Calculated properties

F-for-N substitution in amorphous HfO₂ and amorphous SiO₂ sandwiched between TiN(001) electrodes with 1.7 extra O per nm², in the electrode's outer plane at interface 1 (with the amorphous HfO2), at a site bonded to 5 Ti, 8.6×10¹³ per cm² by LAK (remark: one site in one model; not checked against measurements) => formation energy at the electrode's Fermi level (against F2 molecules and N2 molecules) -1.84 eV
La in place of Zr in the a-ZrO₂ stack between TiN(001) electrodes, with an added 5.2 O/nm², interface 1, 2.7 Å from the electrode's outermost plane, site bonded to 1 N and 6 O, 8.6×10¹³ /cm² by DFT (r2SCAN) (remark: one site in one model; not checked against measurements) => formation energy at the electrode's Fermi level (against double hcp La and hcp Zr) 0.22 eV
Y replacing Hf in the TiN(001)/m-HfO₂(010)/TiN(001) stack with 3.7 additional O per square nanometre, site 2.8 Å from the electrode's outer plane (interface 1), 6 O neighbours, 9.4×10¹³ /cm² by hybrid DFT (HSE06) (remark: one site in one model; a hybrid's energy for a metal is a doubtful reference; not checked against measurements) => formation energy at the electrode's Fermi level (against hcp Y and hcp Hf) -0.48 eV
Nb on Al's site in a stack of amorphous Al₂O₃ between Ru(0001) electrodes, interface 1, 2.1 Å from the electrode's outermost plane, site bonded to 3 O and 2 Ru, 10.5×10¹³ /cm² by hybrid DFT (HSE06) (remark: one site in one model; run without spin; a hybrid's energy for a metal is a doubtful reference; not checked against measurements) => formation energy at the electrode's Fermi level (against bcc Nb and fcc Al) 1.52 eV
Ti_Hf defect in a Mo(110)/monoclinic HfO₂(010)/Mo(110) capacitor (O excess of 5.6 nm⁻²), in m-HfO₂, 10.5 Å from the outermost atomic plane of the electrode at interface 2, coordinated by 7 O, 9.4×10¹³ cm⁻² by DFT (r2SCAN) (remark: one site in one model; not checked against measurements) => formation energy at the electrode's Fermi level (against hcp Ti and hcp Hf) 1.79 eV
substitutional Hf on the Mo site in the Mo(110)/amorphous Al₂O₃/Mo(110) stack with 6.2 extra O atoms per nm², outermost electrode layer at interface 1, site coordinated by 6 Mo + 3 O, 8.9×10¹³ cm⁻² by hybrid DFT (HSE06) (remark: one site in one model; a hybrid's energy for a metal is a doubtful reference; not checked against measurements) => formation energy at the electrode's Fermi level (against hcp Hf and bcc Mo) -2.85 eV